{"compound": "ordered Cd0.5Zn0.5Te", "space_group": "Cm", "system": "substitutional In impurity at the Zn site (In(Zn)) (site 3 of 4), 1 in 12", "method": "HSE06", "calculated energy gap between occupied and unoccupied states [eV]": 0.000}
{"compound": "Tl2InBiBr6", "space_group": "R3", "system": "neutral interstitial H atom (H(i)), 30-atom cell", "method": "DD-r2SCANH", "calculated energy gap between occupied and unoccupied states [eV]": 1.551, "total magnetic moment per cell [μ_B]": 1, "maximum spin magnetic moment on a single atom [μ_B]": 0.324}
{"compound": "LaAgSb", "space_group": "P63/mmc", "system": "substitutional Bi impurity at the Sb site (Bi(Sb)), 1 in 12", "method": "r2SCAN", "calculated energy gap between occupied and unoccupied states [eV]": 0.000}
{"compound": "AgBiSnS4", "space_group": "Imma", "system": "substitutional Al impurity at the Sn site (Al(Sn)), 1 in 4", "method": "HSE06", "remark": "doubtful: the run may have ended in a false, metastable or unconverged electronic or spin state", "calculated energy gap between occupied and unoccupied states [eV]": 0.000}
{"compound": "AgInTe2", "space_group": "I-42d", "method": "PBEsol", "calculated energy gap between occupied and unoccupied states [eV]": 0.076}
{"compound": "BaCu2O2", "space_group": "I41/amd", "system": "Hf substituting for Cu, 1 in 12", "method": "HSE06", "calculated energy gap between occupied and unoccupied states [eV]": 0.000}
{"compound": "Si", "system": "substitutional Cl atom (Cl(Si)), 1 in 32", "method": "B1WC", "calculated energy gap between occupied and unoccupied states [eV]": 0.000, "total magnetic moment per cell [μ_B]": 1, "maximum spin magnetic moment on a single atom [μ_B]": 0.084}
{"compound": "Cd5ZnS3Se3", "space_group": "R3", "system": "Bi substituting for Se (site 3 of 3), 1 in 12", "method": "LDA", "calculated energy gap between occupied and unoccupied states [eV]": 0.000}
{"compound": "Ti2Sn3S8Se2", "space_group": "P3m1", "system": "neutral Sn antisite on the Ti site (Sn(Ti)) (site 2 of 2), 45-atom cell", "method": "r2SCAN+D3(BJ)", "calculated energy gap between occupied and unoccupied states [eV]": 0.000}
{"compound": "ordered TiCl1.5I1.5", "space_group": "P-62m", "system": "substitutional Br impurity at the I site (Br(I)), 1 in 9", "method": "vdW-DF-cx", "calculated energy gap between occupied and unoccupied states [eV]": 0.185}
{"compound": "ringwoodite (Mg2SiO4)", "system": "substitutional Bi impurity at the Mg site (Bi(Mg)), 25% Bi", "method": "DD-r2SCANH", "calculated energy gap between occupied and unoccupied states [eV]": 2.846, "total magnetic moment per cell [μ_B]": 1, "maximum spin magnetic moment on a single atom [μ_B]": 0.365}
{"compound": "Ga4Al2N3P3", "space_group": "P2", "system": "Sn substituting for P (next to 4 Ga), 1 in 6", "method": "HSE06", "calculated energy gap between occupied and unoccupied states [eV]": 0.000}
{"compound": "wolframite-type NiMoO4", "system": "substitutional Ti impurity at the Mo site (Ti(Mo)), 1 in 8", "method": "HSE06", "remark": "not the ground state", "calculated energy gap between occupied and unoccupied states [eV]": 1.115, "total magnetic moment per cell [μ_B]": 14, "maximum spin magnetic moment on a single atom [μ_B]": 1.715}
{"compound": "ordered Ga0.5Al0.5As0.75Sb0.25", "space_group": "P3m1", "system": "neutral As antisite on the Al site (As(Al)) (site 1 of 2), 32-atom cell", "method": "HSE06", "calculated energy gap between occupied and unoccupied states [eV]": 0.060}
{"compound": "SnGe9Si2", "space_group": "P-4m2", "system": "neutral Sn vacancy, 48-atom cell", "method": "HSE06", "calculated energy gap between occupied and unoccupied states [eV]": 0.000}
{"compound": "SnSi2", "space_group": "P2/m", "system": "N substituting for Si (site 2 of 4), 1 in 16", "method": "HSE06", "remark": "doubtful: the moment doesn't fit the electron count, so bands are partly filled on this k-mesh", "calculated energy gap between occupied and unoccupied states [eV]": 0.000, "total magnetic moment per cell [μ_B]": 0.500, "maximum spin magnetic moment on a single atom [μ_B]": 0.207}
{"compound": "Mo3VS6Se2", "space_group": "P-6m2", "system": "substitutional Bi impurity at the Mo site (Bi(Mo)) (site 2 of 2), 1 in 9", "method": "TASK", "remark": "doubtful: the moment doesn't fit the electron count, so bands are partly filled on this k-mesh", "calculated energy gap between occupied and unoccupied states [eV]": 0.000}
{"compound": "NaFeSO4F", "space_group": "P-1", "system": "substitutional H impurity at the O site (H(O)) (site 4 of 4), 1 in 16", "method": "HSE06", "calculated energy gap between occupied and unoccupied states [eV]": 2.141, "total magnetic moment per cell [μ_B]": 1, "maximum spin magnetic moment on a single atom [μ_B]": 3.543}
{"compound": "In4N3P", "space_group": "Pm", "method": "HISS", "calculated energy gap between occupied and unoccupied states [eV]": 0.145}
{"compound": "CaV2O5", "space_group": "P21/m", "method": "BLYP", "calculated energy gap between occupied and unoccupied states [eV]": 0.679}
{"compound": "Y2GeO5", "space_group": "C2/c", "system": "C substituting for O (site 5 of 5), 1 in 20", "method": "BEEF-vdW", "calculated energy gap between occupied and unoccupied states [eV]": 1.674}
{"compound": "ordered Hf0.8Zr0.2S0.2Se1.8", "space_group": "P3m1", "system": "neutral vacant Hf site (Va(Hf)) (site 1 of 4), 45-atom cell", "method": "HSE06+D3(BJ)", "remark": "doubtful: the moment doesn't fit the electron count, so bands are partly filled on this k-mesh", "calculated energy gap between occupied and unoccupied states [eV]": 0.000, "total magnetic moment per cell [μ_B]": 3, "maximum spin magnetic moment on a single atom [μ_B]": 0.393}
{"compound": "SrSi2-type BaSi2", "system": "substitutional Mg impurity at the Si site (Mg(Si)), 1 in 16", "method": "optPBE-vdW", "calculated energy gap between occupied and unoccupied states [eV]": 0.034}
{"compound": "BaVO3Cl", "space_group": "Pnma", "system": "substitutional N impurity at the O site (N(O)) (2-fold site), 1 in 24", "method": "r2SCAN", "calculated energy gap between occupied and unoccupied states [eV]": 0.972}
{"compound": "VMoO5", "space_group": "P4/n", "system": "Fe substituting for V, 1 in 4", "method": "HSE06", "calculated energy gap between occupied and unoccupied states [eV]": 1.645, "total magnetic moment per cell [μ_B]": 7, "maximum spin magnetic moment on a single atom [μ_B]": 3.877}
{"compound": "Si8CGe7", "space_group": "Pmm2", "system": "neutral vacant Si site (Va(Si)) (site 2 of 6), 32-atom cell", "method": "r2SCAN+D3(BJ)-ATM+SOC", "calculated energy gap between occupied and unoccupied states [eV]": 0.000}
{"compound": "stannite Ag2CdSnS4", "method": "PBEsol", "calculated energy gap between occupied and unoccupied states [eV]": 0.109}
{"compound": "MnCd15As32", "space_group": "I222", "method": "PBEsol", "calculated energy gap between occupied and unoccupied states [eV]": 0.162}
{"compound": "In2Al2N3P", "space_group": "Pm", "system": "under -2.4% of biaxial strain in the (001) plane (on the ordered crystal's own axes)", "method": "r2SCAN", "calculated energy gap between occupied and unoccupied states [eV]": 0.000}
{"compound": "CuMoO4-III", "system": "substitutional As impurity at the Cu site (As(Cu)), 1 in 4", "method": "HSE06", "remark": "not the ground state", "calculated energy gap between occupied and unoccupied states [eV]": 0.476, "total magnetic moment per cell [μ_B]": 2, "maximum spin magnetic moment on a single atom [μ_B]": 0.792}
{"compound": "Sn3Ge3Se5Te", "space_group": "P3m1", "system": "substitutional Bi impurity at the Sn site (Bi(Sn)) (site 2 of 3), 1 in 9", "method": "HSE06", "calculated energy gap between occupied and unoccupied states [eV]": 0.000}
{"compound": "OsTlO3", "space_group": "R-3", "method": "LDA", "remark": "doubtful: the cells may be in different spin or electronic states, so their differences needn't come from the stated change", "calculated energy gap between occupied and unoccupied states [eV]": 0.140}